Ca2O12Pd5 (space group P-1, #2) by r²SCAN → formation energy per atom -1.12 eV atom⁻¹
PbMo3O6(PO4)2 (space group P21/m) by r2SCAN+U → ρ_calc 4.86 g cm⁻³, decomposition energy (negative if stable) 5 meV atom⁻¹
Zn3Ga10GeAs14 (space group C2), (11-3) surface by r²SCAN → surface energy 0.73 J/m^2
AgZn2AlSe3S (space group Cm), carriers: holes by HSE06 with spin-orbit coupling where it matters, averaged at 300 K, over all directions → avg. mh* at the HSE06 level 0.85 mₑ
CaMg2SbI3 (space group P-3m1) by r²SCAN → formation energy per atom -1.22 eV atom⁻¹
Zr2Co3Sn2 (space group P-4m2) by r²SCAN → ρ_calc 8.32 g cm⁻³, decomposition energy (negative if stable) 23 meV atom⁻¹, cohesive energy 4.98 eV atom⁻¹, N(EF) 0.47 per eV per atom
BaSe3Te (space group Pnma, #62) by r2SCAN+rVV10 → formation energy per atom -0.94 eV atom⁻¹
AsCsNa2 (space group Pmmn, #59) by HSE → theoretical energy gap 0.77 eV
C5Mo6 (space group P6_3/mmc, #194) by r²SCAN → magnetic moment 0.00 μ_B/atom
LiO8Pa3 (space group Pm-3m, #221) by HSEsol → theoretical energy gap 4.17 eV
Ba31BrHO31 (space group P1, #1) by PBE0 → theoretical energy gap 4.23 eV
Cl2O3Si2 (space group R-3, #148) by r2SCAN+rVV10 → formation energy per atom -2.47 eV atom⁻¹
NaLaRuH6 (space group F-43m) by HSE → theoretical energy gap 3.66 eV
Ni5AlP (space group P4/mmm), (101) surface, no spin by DFT-LDA → work function φ 4.73 eV
Ge5O22Sr4Ti4 (space group P2_1/c, #14) by DD-r2SCANH with spin-orbit coupling → DD-r²SCANH direct–fundamental gap difference Eg,dir − Eg 0.00 eV
B3In2O9Y (space group C2/c, #15) by HSE → theoretical energy gap 5.07 eV
In3S2Sc3Se4 (space group P-3m1, #164) by HSE → theoretical energy gap 0.55 eV
Ce3La6N10 (space group Cm, #8) by r²SCAN → mean atomic volume 17.5 Å³ per atom
Ga3PSe3 (space group Cmc2_1, #36) by r2SCAN+rVV10 → ρ_calc 4.89 g cm⁻³, cohesive energy 3.59 eV atom⁻¹
CaLu2S6Zr (space group C2/c, #15) by r2SCAN+rVV10 → theoretical minimum direct band gap 2.24 eV
CuBF4 (space group I-4) by r²SCAN → magnetic moment 0.00 μ_B/atom
Na5Mg10In4GaTe20 (space group Pmn21), (210) surface by r2SCAN+rVV10 → surface energy 0.40 J/m^2
LaPt4Hg (space group F-43m) by r²SCAN → modulus of elasticity in shear 62 GPa, Young modulus 165 GPa
La3Sb2Se3 (space group I4/mmm) by r²SCAN → modulus of elasticity in shear 34 GPa, Young modulus 85 GPa